DFT results

## Rh₂NiSb in #139
HISS results
electronic density of states near the Fermi level (within about 0.2 eV): 0.233 states/eV per atom
degree of spin polarisation around E_F: -6.61 %
largest local magnetic moment (spin contribution): 1.253 Bohr magnetons

## H2CdO2 in Cm, +2% biaxial strain in the (001) plane
DFT-PBEsol results
total energy per atom referenced to zero strain: 1.669 meV per atom
average in-plane stress (σ_xx + σ_yy)/2 (tensile > 0): 1.324 GPa

## HgZnS₂ in #156
hybrid DFT (HSE06) results
heat of formation: -0.58 eV per atom

## Mg₄IrCu in #97, at p = 10 GPa
vdW-DF3-opt2 results
electronic density of states near the Fermi level (within about 0.2 eV): 0.214 states/eV per atom

## V₂Ru₂PtAu₃ in #69
DFT-PBEsol results
magnetic moment: 0.19 Bohr magnetons per atom

## L12 MnPd3 in Pm-3m
DFT (r2SCAN) results
remark: without LO-TO splitting
highest optical phonon frequency at Γ: 217 cm^-1

## LaRhP in #109
MACE-MPA-0 (machine-learned potential) results
lowest zone-center optical phonon frequency (negative if imaginary): 64.50 cm^-1

## Al₂AsSb in #31
PBEsol+D3(BJ) results
electron band mass: 0.34 m_0

## Au₄BP in #123
hybrid DFT (HSE06) results
remark: doubtful: it includes the strain energy of another functional's geometry
heat of formation: 0.54 eV per atom

## Mg₃SSe₂ in #71
DFT-PBEsol results
atomic volume: 19.2 Å³/atom

## NbCuZn₂ in #123
HISS results
atomic volume: 14.4 Å³/atom

## cubic potassium tantalate, uniaxial [001] strain of -1.2%
DFT-PBEsol results
remark: doubtful: two programs disagree under PBEsol
lowest zone-center optical phonon frequency (negative if imaginary): -53.23 cm^-1